First-principles data

Compound; System; Method; Remark; Stretching force constant between Mo and C (the 4 nearest C) [eV/Å²]
cubic diamond (carbon); substitutional molybdenum atom, q = +1, 1 unpaired spin; PBEsol; "rough, as its electronic state depends on the k-points; sensitive to a small gap between the defect's levels"; 31.3